{"compound": "AcNiSn2", "space_group": "Cmcm", "method": "r2SCAN meta-GGA", "Re(ε) at 633 nm": 3.0, "ε2 at 633 nm": 18}
{"compound": "monoclinic F5NiSc", "space_group": "C2/c", "method": "r2SCAN+U", "splitting between the top valence band and the next same-spin band [eV]": 0.01}
{"compound": "tetragonal Au2Si2U", "space_group": "I4/mmm", "method": "r2SCAN meta-GGA", "E_form [eV/atom]": -0.39}
{"compound": "monoclinic Ni2S3V", "space_group": "P2_1/m", "method": "r2SCAN+rVV10", "dNN(Ni–S) [Å]": 2.18, "dNN(V–S) [Å]": 2.24}
{"compound": "tetragonal As2CaCdRb2", "space_group": "P-4m2", "method": "r2SCAN+rVV10 shifted to the HSE06 gap", "real part of the refractive index at 589 nm with the electric field perpendicular to c": 3.11, "nc(589 nm)": 3.03}
{"compound": "rhombohedral B2O6UYb", "space_group": "R-3", "method": "r2SCAN+U", "absorption cross section per unit volume of a small sphere in water from 400 to 700 nm [μm²/μm³]": 0.70, "absorption cross section per unit volume of a small sphere in water from 700 to 1350 nm [μm²/μm³]": 0.12}
{"compound": "Ca3PdSb3", "space_group": "C2/m", "method": "r2SCAN+rVV10", "mean atoms-in-molecules (AIM) basin volume for Ca [Å^3]": 14.9, "mean atoms-in-molecules (AIM) basin volume for Pd [Å^3]": 24.6, "mean atoms-in-molecules (AIM) basin volume for Sb [Å^3]": 38.8}
{"compound": "CaIn2", "space_group": "Imma", "method": "r2SCAN meta-GGA", "plasma energy ħω_p [eV]": 3.74, "square root of the mean-square Fermi velocity [×10⁵ m/s]": 6.56, "bulk resistivity × electron mean free path [×10⁻¹⁶ Ω m²]": 24.4, "lowest Drude plasma frequency [eV]": 3.00, "maximum Drude plasma frequency [eV]": 4.13, "resistivity × MFP along the best axis [×10⁻¹⁶ Ω m²]": 20.3}
{"compound": "tetragonal CuMnTi2", "space_group": "P4/mmm", "method": "r2SCAN meta-GGA", "stiffness matrix element C11 [GPa]": 276, "stiffness matrix element C12 [GPa]": 115, "stiffness matrix element C13 [GPa]": 126, "stiffness matrix element C33 [GPa]": 213, "stiffness matrix element C44 [GPa]": 52.6, "stiffness matrix element C66 [GPa]": 56.7}
{"compound": "rhombohedral AuBaPd2", "space_group": "R-3m", "method": "r2SCAN meta-GGA", "average net Bader charge per Ba atom [e]": 1.26, "average net Bader charge per Pd atom [e]": -0.39, "average net Bader charge per Au atom [e]": -0.48}
{"compound": "monoclinic Au3In2Sb2", "space_group": "C2/m", "method": "r2SCAN meta-GGA", "E_form [eV/atom]": -0.17}
{"compound": "monoclinic C18H15Br2NO2", "space_group": "Pc", "method": "r2SCAN+rVV10", "energy above the convex hull [meV/atom]": 240, "crystal binding energy relative to isolated atoms [eV/atom]": 5.03, "crystallographic density Dx [g/cm^3]": 1.76}